r²SCAN predicts that InScSe2 in R-3m has a bulk modulus B of 46 GPa. r2SCAN+rVV10 gives SnIn3Au12 in P4/mmm a formation enthalpy of -0.1 eV atom⁻¹. rev-vdW-DF2 gives GeSnS2Te2 in P-3m1 (on the lattice of HfSnS2Te2) a DOS near EF (about ±0.2 eV) of 0.467 states/eV per atom. HSE06 predicts that Pd3Sn in Fm-3m has a formation enthalpy of -0.6 eV atom⁻¹. HSE06+BSE gives zinc-blende MgSe a RI at 589 nm (incl. excitons) of 2.459. As measured, MgSe (phase not stated) has a refractive index of 2.42 (at 589 nm). GGA-PBEsol gives InLiSi in F-43m a G_VRH of 42.94 GPa, an E_VRH of 102.4 GPa, a second-order elastic constant C11 of 104.1 GPa, a second-order elastic constant C12 of 31.16 GPa, a second-order elastic constant C44 of 47.88 GPa and a polycrystalline Poisson's ratio ν (Hill average) of 0.192. r²SCAN gives Al3PtFe2 in P4/mmm (uniaxial strain ε = -1% along [100]) a cell parameter along the c axis of 8.693 Å, a density of 8.691 g/cc, an average nearest-neighbor distance ⟨dNN⟩ of 2.480 Å, a shortest center-to-vertex distance in the Al coordination polyhedron of 2.434 Å and a largest Al–ligand distance in the first coordination shell of 2.956 Å. GGA-PBEsol gives SrIrIn in Pnma an atomic volume of 23 Å3/atom. HSE06 predicts that Sn3Cu2Ni2 in Amm2 has a DOS near EF (about ±0.2 eV) of 0.368 states/eV per atom, a G_VRH of 39.06 GPa, an E_VRH of 102.7 GPa, a polycrystalline Poisson's ratio ν (Hill average) of 0.315, a longitudinal acoustic velocity (polycrystalline average) of 4.146 km/s and a transverse acoustic velocity vT in polycrystalline form of 2.157 km/s. r²SCAN gives a 2D form of ordered SnS1.5Se0.5 an EA of 5.2 eV. LDA predicts that Co6InGa3Al2 in Cm has a DOS near EF (about ±0.4 eV) of 0.619 states/eV per atom. HSE06 gives RbCN5O2 in Cc a calculated E_gap of 4.4 eV.